crystal, symmetry, system, functional, remark, isotropic ²⁹Si hyperfine coupling a [MHz], axial ²⁹Si hyperfine coupling b (A∥ = a + 2b) [MHz]
4H-SiC, No. 186, "Fe dopant on a Si site, 4H polytype, charge -2, spin 2, on the hexagonal site of Si, about Cs symmetry, nucleus: Si with 4 C at 1.82 to 1.91 Å, 3.07 Å from the atom with the most spin, mean of 2 alike, the higher in isotropic coupling's size of 2 such", hybrid DFT (HSE06), sensitive to the k-mesh; the isotropic part lacks core polarization, -4.15, -0.57
diamond cubic Si, -, "complex of the H interstitial and the Fe interstitial, charge 0, spin 3/2, about Cs symmetry, nucleus: Si with 1 H at 1.58 Å, 3 Si at 2.32 to 2.39 Å and 1 Fe at 2.39 Å, 2.39 Å from the atom with the most spin", hybrid DFT (HSE06), the isotropic part lacks core polarization, -8.30, -1.84
low quartz (SiO2), -, "Li interstitial, charge 0, spin 1/2, about C1 symmetry, nucleus: Si with 4 O at 1.65 to 1.76 Å, with the most spin", PBEsol on HSE06 geometries, this charge is never the stable one; its structure isn't quite that of the measured centre; the isotropic part lacks core polarization, -944, -33.5
beta-Si3N4, -, "complex of the O interstitial and a Ge dopant on a Si site, charge -1, spin 1/2, about C1 symmetry, nucleus: Si with 1 O at 1.76 Å and 4 N at 1.77 to 1.90 Å, 1.76 Å from the atom with the most spin", PBEsol on HSE06 geometries, this charge is never the stable one; the isotropic part lacks core polarization, 23.5, -0.45